Calculated properties

compound, system, functional, remark, result
"thermal ALD of CuAl on Al/Cu-terminated η2-CuAl(001) (axes b < c < a) from Cu(hfac)(cod), then AlH3(N(CH3)3)", "doses: 10 Pa for 2 s then 100 Pa for 10 s, with 5 s purges, cod: 1,5-cyclooctadiene, hfac: hexafluoroacetylacetonate", a mean-field microkinetic model on rev-vdW-DF2 (worse than guessing on published processes), "this model missed its lab check; the precursor already loosens a ligand as it lands; the model has no sink for the precursor's carbon, so any that stays limits growth; some by-products' volatility is assumed; saturation is unsure, as dense layers rebuild the surface; the cycles deposit an excess of the co-reactant's metal, off the film's composition, with solid Al2O3 favoured; the co-reactant alone keeps depositing its own metal", net Al GPC at 300 °C 3e+06 atoms/nm²; net Cu GPC at 300 °C 0.20 atoms/nm²; net Al GPC at 400 °C 1.1e+07 atoms/nm²; net Cu GPC at 400 °C 0.54 atoms/nm²
"thermal ALD of Ni2Al3 on Al-terminated Ni2Al3(10-11) from Ni(acac)2, then AlH3(N(CH3)3)", "doses: 10 Pa for 2 s then 100 Pa for 10 s, with 5 s purges, acac: acetylacetonate", a mean-field microkinetic model on r2SCAN+rVV10//rev-vdW-DF2 (worse than guessing on published processes), "this model missed its lab check; the precursor already loosens a ligand as it lands; the model has no sink for the precursor's carbon, so any that stays limits growth; saturation is unsure, as dense layers rebuild the surface; the cycles deposit an excess of the co-reactant's metal, with solid Al2O3 favoured; the co-reactant alone keeps depositing its own metal", net Al GPC at 100 °C 34 atoms/nm²; net Ni GPC at 100 °C 0.018 atoms/nm²; net Al GPC at 200 °C 25000 atoms/nm²; net Ni GPC at 200 °C 0.00 atoms/nm²; net Al GPC at 300 °C 2e+06 atoms/nm²; net Ni GPC at 300 °C 0.00 atoms/nm²
"thermal ALD of CuAl2 on Al-terminated θ-CuAl2(001) from Cu(hfac)(cod), then Al(CH3)3", "doses: 10 Pa for 2 s then 100 Pa for 10 s, with 5 s purges, cod: 1,5-cyclooctadiene, hfac: hexafluoroacetylacetonate", a mean-field microkinetic model on r2SCAN+rVV10//rev-vdW-DF2 (worse than guessing on published processes), "this model missed its lab check; the precursor already loosens a ligand as it lands; the model has no sink for the precursor's carbon, so any that stays limits growth; saturation is unsure, as dense layers rebuild the surface; no growth of CuAl2, with solid Al2O3 favoured; that may be false, as this functional puts deposition too far uphill", net Al GPC at 100 °C 0.00 atoms/nm²; net Cu GPC at 100 °C 0.00 atoms/nm²
three-step Ni(Me-AMD)2/Al(CH3)3/H2 thermal ALD process for NiAl on Al-terminated NiAl(100), "doses: 10 Pa for 2 s then 100 Pa for 10 s then 100 Pa for 10 s, with 5 s purges, Me-amd: N,N'-dimethylacetamidinate", a mean-field microkinetic model on optB88-vdW//rev-vdW-DF2 (worse than guessing on published processes), "this model missed its lab check; growth from the precursor alone may be false; the precursor already loosens a ligand as it lands; the model has no sink for the precursor's carbon, so any that stays limits growth; no growth of NiAl, with solid C favoured; that may be false, as this functional puts deposition too far uphill; not yet steady", net Al GPC at 200 °C 0.035 atoms/nm²; net Ni GPC at 200 °C 0.031 atoms/nm²